Calculated properties

Formula & Symmetry & System & Method & Remark & Result \\
\hline
RbBrF$_2$ & R$\bar{3}$m & -2.25% biaxial strain in the (0001) plane & SevenNet-l3i5 (machine-learned potential) & without LO-TO splitting & top zone-centre optical mode 373 cm-1 \\
NbRh$_2$ & Cmcm & on the lattice of WRh2 & r2SCAN meta-GGA & without LO-TO splitting & top zone-centre optical mode 235 cm-1 \\
Cu2AgAl3 & P4/mmm & - & DFT (PBEsol) & - & lowest q = 0 optical phonon frequency ν$_{opt}$ (minus sign if imaginary) 52.46 cm-1 \\
ZrNi$_2$Cu$_3$ & Cmmm & - & DFT-LDA & - & electronic DOS in a window of about ±0.4 eV centered on the Fermi energy 0.623 states/eV per atom \\